First-principles data

dried amorphous SiO2, with strained, exposed Si and 1.4 free OH per nm², C atom (bonded to N and 2 C; C-N 1.38 Å, C-C 1.40 Å) of intact adsorbed benzotriazole, coverage 0.69 per nm²
functional: r2SCAN ΔSCF on r2SCAN+rVV10 geometries
remark: not checked against measurements; one small patch, and a learned potential made the glass; the surface is metastable, as it has a lower form
core-level C 1s binding-energy shift (relative to C bonded to N and 2 C in gaseous benzotriazole, 1.38, 1.40 and 1.41 Å from its heavy neighbours): 1.52 eV
initial-state part of the C 1s shift (relative to C bonded to N and 2 C in gaseous benzotriazole, 1.38, 1.40 and 1.41 Å from its heavy neighbours): 2.28 eV
final-state (screening) part of the C 1s shift (relative to C bonded to N and 2 C in gaseous benzotriazole, 1.38, 1.40 and 1.41 Å from its heavy neighbours): -0.76 eV